DFT results

With PET-OMAD-S (machine-learned potential), we obtain for Ni3Pd2PtSi3 [Amm2, #38] ((010) in-plane biaxial strain of -1.6%) a volume of 12.2 Å³/atom.
Calculations on ZrHf2TiS8 [C222] (+3% uniaxial strain along [001]) with PBEsol (remark: doubtful: the gap is so narrow that the bands may be crossed or inverted) yield a calculated smallest direct gap of 0.104 eV.
Experimentally, Na (P63/mmc) has a = 3.767, c = 6.154 Å (α). Calculations on hexagonal close-packed Na with PBEsol (remark: doubtful) yield a mean distance to the nearest neighbour of 3.711 Å, a lattice constant c of 6.095 Å and a shortest distance from Na to another atom of 3.711 Å.
Calculations on perovskite MoSrO3 [Pm-3m, #221] with HSE06 yield a calculated band gap of 0.00 eV.